Computed values

- P2O5-SiO2 glass with an atomic ratio Si:P of 8:1 (model composition Si₃₂P₄O₇₄), reaction P-O + HF → P-F + H-O of one molecule with one P-O bond, at one 1.56 Å bond picked as typical, with the attacked P bonded to 4 O, and the leaving O to 1 P and 1 Si at an angle of 143° to the bond: rev-vdW-DF2 on r2SCAN+rVV10 geometries (remark: not checked against measurements; the glass is a bond-switching model) energy of the molecule beside the bond before it reacts (relative to the free gas and the empty glass) -0.54 eV
- Ta(CH₃)₃Cl₂* → Ta(CH₃)₃Cl* + Cl* on the Si-terminated TaSi₂(101̄2) surface: rev-vdW-DF2 (remark: this method missed its lab check) activation barrier from the adsorbed reactant 0.24 eV, energy of the transition state relative to the gas-phase reactant -1.01 eV
- monoclinic (P21/c) Hf0.5Zr0.5O2 with Sc on 18.8% of the cation sites and compensating vacancies on 4.69% of the O sites, stress-free, one quasi-random Hf13Zr13Sc6O61 cell: r2SCAN (remark: not checked against measurements; the polar phase is strongly distorted; a more distorted form of the stress-free polar phase is lower) energy relative to the polar Pca21 phase -52.3 meV per formula unit
- polar Pca2₁ HfO₂ containing Eu on 6.25% of cation sites together with compensating O-site vacancies on 1.56% of O sites, stress-free, one quasi-random Hf30Eu2O63 cell: PBEsol mean static permittivity (at fixed strain) 22.7, static permittivity along the long axis a (at fixed strain) 20.1, static permittivity along b (at fixed strain) 24.4, static permittivity along the polar axis c (at fixed strain) 23.4
- clean strained Si(001)-(2×1), ε∥ = +3.0%, reaction SiH3CH3(g) → SiH2CH3* + H* (dissociative adsorption) at the two atoms of one dimer (bare Si and bare Si), 2.51 nm² cell: transition-state theory on rev-vdW-DF2//r2SCAN+rVV10 (remark: r2SCAN+rVV10 missed its lab check on barriers) log10 of the rate constant of crossing the barrier in s⁻¹ (from the adsorbed state, 800 °C) 10.9, log10 of the rate constant of crossing the barrier in s⁻¹ (from the adsorbed state, 1000 °C) 11.1
- amorphous Si3N4 with 4.3 NH2 and 4.3 NH per nm², reaction N-H* + HfCp(NMe2)3 → N-Hf(C5H5)(NMe2)2* + HNMe2 (HfCp(NMe2)3 = (cyclopentadienyl)tris(dimethylamido)hafnium) at a full inhibitor layer of CF3COOH (bound by CF3COOH + NH2* → C2O2F3* + NH3; 3.4 per nm²), 1.16 nm² cell, gas at 10 Pa: transition-state theory on ωB97M-V//r2SCAN+rVV10 (remark: not checked against measurements; from a constrained structure, not a true saddle; its edge-sharing tetrahedra may be unusually reactive; one patch of a glass that a learned potential made; the slab has a lower form; with estimated vibrations) Arrhenius activation energy of the reaction from the adsorbed state (250 °C) 2.32 eV, log10 of the rate constant of the reaction from the adsorbed state in s⁻¹ (250 °C) -11.4, log10 of the reaction probability per collision (250 °C) -22.9
- O diffusing outward at the Ru(101̄0) surface, 1.4 O atoms/nm², from its most stable site up to 2.15 Å deep to that on the surface: r2SCAN+rVV10 + harmonic transition-state theory on rescaled rev-vdW-DF2 geometries and vibrations log10 of the rate constant in s⁻¹ (200 °C) 11.8, log10 of the rate constant in s⁻¹ (300 °C) 12.0, log10 of the rate constant in s⁻¹ (400 °C) 12.2
- 4H-SiC (space group P63mc), O on C's site next to O on C's site, 4H polytype, charge +1, spin 1/2, on the hexagonal site of C and the hexagonal site of C, about C1 symmetry, nucleus: Si with 1 O at 1.68 Å, 2 C at 1.87 to 1.88 Å and 1 Si at 2.36 Å, 3.06 Å from the atom with the most spin: HSE06 (remark: this charge is never the stable one; the isotropic part lacks core polarization) principal ²⁹Si hyperfine value (smallest in size) -44.3 MHz, principal ²⁹Si hyperfine value (middle in size) -45.3 MHz, principal ²⁹Si hyperfine value (largest in size) -73.3 MHz
- gas-phase reaction CH3NCHC(CH2)OH → CH2CCHNCH2 + H2O: rev-vdW-DF2//PBE0-D3(BJ) (remark: the same calculation in ωB97M-V missed its lab check on main-group barriers) activation enthalpy at 298 K (one step) 306.4 kJ/mol
- In-Ga-Zn oxide (amorphous, 3:1:1 metal atomic ratio), O atom (bonded to 4 Zn at 1.96 to 2.05 Å), defect-free, quenched sample 4: HSE06 on r2SCAN geometries (remark: such values missed their lab check; a learned potential made the glass) quadrupole coupling C_Q of ¹⁷O -0.84 MHz
- SiO₂ (amorphous, 4.1 surface OH per nm²), C atom (in C4H11OSi; bonded to 3 H and C) of the adsorbed product of the step O-H* + SiMe3(OEt) → O-SiMe2(OEt)* + CH4, coverage 0.69 per nm²: r2SCAN ΔSCF on r2SCAN+rVV10 geometries (remark: its lab check passed, but had no case like this; one small patch, and a learned potential made the glass; the surface is metastable, as it has a lower form; the product may have lower forms) core-level C 1s binding energy (from the vacuum level of the adsorbate-free surface, calibrated to one measured line) 290.44 eV
- tetragonal (P42/nmc) ZrO2 with Sc on 6.25% of the cation sites and compensating vacancies on 1.56% of the O sites, stress-free, one quasi-random Zr30Sc2O63 cell: r2SCAN+rVV10 (remark: this method missed its lab check) mean static permittivity (at fixed strain) 44.1, lowest principal static permittivity (at fixed strain) 19.5, middle principal static permittivity (at fixed strain) 55.3, highest principal static permittivity (at fixed strain) 57.5
- W(110) (clean surface), reaction Mo(NMe2)4 → C8H23MoN4* + H* (by C-H scission; Mo(NMe2)4 = tetrakis(dimethylamido)molybdenum) at a full inhibitor layer of acetylacetone (enol) (bound by Hacac → C5H7O2* + ½ H2; 2.7 per nm²), less one molecule per cell,, 1.48 nm² cell: rev-vdW-DF2//r2SCAN+rVV10 (remark: not checked against measurements; an unconfirmed saddle) transition-state energy (relative to the separated reactants) -0.35 eV, shift of the transition-state energy by the inhibitor (inhibited less uninhibited surface, each at its best site) 3.47 eV
- amorphous InGaZnO4 with 6.9 OH per nm², C atom (in C6H15O3Si; bonded to 2 H, O and C; C-O 1.44 Å, C-C 1.52 Å) of the adsorbed product of the step O-H* + Si(OEt)4 → O-Si(OEt)3* + EtOH, coverage 0.86 per nm²: PBEsol ΔSCF on r2SCAN+rVV10 geometries (remark: its lab check passed, but had no case like this; one small patch, and a learned potential made the glass; the surface is metastable, as it has a lower form; the product may have lower forms) core-level C 1s binding energy (from the vacuum level of the adsorbate-free surface, calibrated to one measured line) 290.99 eV
- In-Ga-Zn oxide (amorphous, 1:3:6 metal atomic ratio), Zn atom (bonded to 3 O and 1 H; to 4 O without the defect; 1.69 Å from the defect) at interstitial H (charge -1; as H on metal; nearest metals Zn at 1.6 Å, Zn at 1.7 Å, Ga at 2.3 Å, Zn at 2.9 Å and Zn at 3.0 Å): LAK on r2SCAN geometries (remark: such values missed their lab check; a learned potential made the glass; usually not the lowest form at this charge; the sign means little, as η is near 1) quadrupole coupling C_Q of ⁶⁷Zn 18.8 MHz
- the gas-phase dissociative ionization e⁻ + Si(NEt2)(OMe)3 → Si(OMe)3 + NEt2⁺ (rearranged) + 2 e⁻: r2SCAN-D4//ωB97X-D3(BJ) (remark: not checked against measurements) thermochemical threshold energy at 0 K 9.22 eV
- CH₃N(C)CH adsorbate on Ni(111): optB88-vdW//rev-vdW-DF2 (remark: the same calculation in rev-vdW-DF2 missed its lab check) formation energy (against CH4(g), NH3(g) and H2(g)) 4.03 eV
- GaP (space group F-43m), coherent twin boundary on (111), a rotation twin, under 3% compressive strain along the plane's normal, counting the work against that constant stress: r2SCAN (remark: not checked against measurements) fault energy 32.2 mJ/m²
- gaseous SiCl2(NEt2), name: dichloro(diethylamido)silicon: ωB97M-V//ωB97X-D3(BJ) Si 3p share of the orbital emptied by vertical ionization 28 %, Si 3s share of the orbital emptied by vertical ionization 23 %, Cl 3p share of the orbital emptied by vertical ionization 20 %, N 2p share of the orbital emptied by vertical ionization 19 %, share of the orbital emptied by vertical ionization that lies outside the free atoms' occupied shells 5 %, root-mean-square radius of the orbital emptied by vertical ionization 1.9 Å
- F_ads on free-standing monolayer penta-PdS₂: HSE06 (remark: such values missed their lab check) transition level above valence band (+1/0) 0.85 eV, transition level below conduction band (+1/0) 1.34 eV, transition level relative to the vacuum level (+1/0) -5.35 eV, transition level above valence band (0/-1) 1.40 eV, transition level below conduction band (0/-1) 0.79 eV, transition level relative to the vacuum level (0/-1) -4.81 eV
- HfSiO₄/Si(001) stack, mean line of the regular Si atoms inside the amorphous HfSiO4 in a stack: HSE06 ΔSCF (remark: one small model of the interface; includes this model's interface dipole) core-level Si 2p binding energy (from the valence band maximum of Si, calibrated to one measured line) 102.54 eV
- Σ13 symmetric tilt grain boundary with boundary plane (314̄0) and tilt axis [0001] in AlB₂-type TiB₂: RPBE (remark: not checked against measurements) grain boundary energy 2.651 J/m²
- zincblende Ge₀.₅Si₀.₅ (space group F4̄3m, #216), niobium atom occupying a silicon lattice site (Nb_Si): DD-RSH-CAM (remark: a charge may not be stable) highest stable charge 1 e
- one Ga atom filling a single Ni vacancy 2.1 Å beneath the Al/Ni-terminated (110) facet of NiAl: rev-vdW-DF2 height of Ga above the clean surface's top atoms -1.89 Å, displacement of Ga from the lattice site 0.26 Å, distance from Ga to the nearest Al 2.58 Å, distance from Ga to the nearest Ni 2.60 Å, Bader charge of Ga -0.84 e, largest displacement of a host atom 0.31 Å
- N₂H₄(ads) → 2 NH₂(ads) on Mo(321): harmonic transition-state theory on RPBE//rev-vdW-DF2 log10 of the forward rate constant in s⁻¹ (200 °C) 12.9, log10 of the forward rate constant in s⁻¹ (300 °C) 13.1, log10 of the forward rate constant in s⁻¹ (400 °C) 13.1, log10 of the backward rate constant in s⁻¹ (300 °C, per site at unit coverages) -18.5, log10 of the reaction probability per collision from the gas (300 °C) 0.0
- conversion of H₂O₂ and SiH(OH)(GeH₃)₂ to H₂O and Si(OH)₂(GeH₃)₂ in an aqueous medium, undissociated molecules at 1 mol/L in pure water, no explicit solvent: PBE0-D3(BJ)/SMD//B3LYP-D4 (remark: checked against only a few measurements) Gibbs energy of reaction at 25 °C -425.4 kJ/mol
- O_i in a-In-Ga-Zn-O (In:Ga:Zn = 5:1:3), at a site where it rests at charge 0 as a peroxide ion, with O bonded to Zn at 2.03 Å, In at 2.18 Å, In at 2.65 Å, and O bonded to In at 2.10 Å, In at 2.16 Å: HISS (remark: a learned potential made the glass; not checked against measurements, and a related check on crystals missed; a single hole may be bound too weakly; one site in one model) effective correlation energy U -0.52 eV
- crystalline GaAs (F-43m) containing 6.25 N_As impurities per hundred As sites (1.4×10²¹ cm⁻³), periodic array of neutral dopants, at the undoped r2SCAN lattice, no spin-orbit coupling: LAK on r2SCAN geometries (remark: the same calculation in HSE06 missed its lab check) calculated change in the band gap on doping (between the host-like band edges) -0.745 eV
- amorphous In-Ga oxide (In:Ga = 1:2), O atom (bonded to 3 Ga; 2.39 Å from the defect) at an O vacancy holding one H (charge -1; as H on metal; the missing O was bonded to 2 In and 2 Ga; nearest metals Ga at 1.9 Å, Ga at 2.4 Å, In at 2.5 Å, In at 2.6 Å and In at 2.7 Å): r2SCAN (remark: not checked against measurements; a learned potential made the glass; metals trap two of the electrons, and in HSE06 such forms are almost never as stable as charge +1; without the cell's charged background, about 0.2 eV higher per unit of positive charge; with the core hole its sign may differ) initial-state O 1s binding-energy shift (relative to its element's mean in the defect-free film) 0.02 eV, initial-state O 1s binding-energy shift (relative to the same atom without the defect) -0.23 eV
- an isolated pair of neutral Nb and Tc atoms, lowest electronic state found, head-on collision, by centre-of-mass energy: scalar-relativistic LDA (remark: not checked against measurements) distance of closest approach (at 1 eV) 1.518 Å, distance of closest approach (at 3 eV) 1.490 Å, distance of closest approach (at 10 eV) 1.417 Å, distance of closest approach (at 30 eV) 1.292 Å, distance of closest approach (at 100 eV) 1.098 Å, distance of closest approach (at 300 eV) 0.898 Å
- Si-terminated bare CoSi₂(111) surface (outermost trilayer Si-Co-Si), surface Co atom (bonded to 7 Si, and to Ge of the adsorbate; 0.5 Å below the adsorbate-free surface's top heavy atom) beside reacted GeH4 (split into GeH2 (on Co and Si) and 2 × H (on Si)), coverage 0.91 per nm²: r2SCAN ΔSCF on r2SCAN+rVV10 geometries (remark: its lab check passed, but had no case like this; other products may be lower) core-level Co 2p3/2 binding-energy shift (relative to the substrate's own line) 0.10 eV, initial-state part of the Co 2p3/2 shift (relative to the substrate's own line) 0.14 eV, final-state (screening) part of the Co 2p3/2 shift (relative to the substrate's own line) -0.04 eV
- YZn₁₂ (space group I4/mmm, #139), r2SCAN structure: HSE06 mean Fermi velocity 12.2 ×10⁵ m/s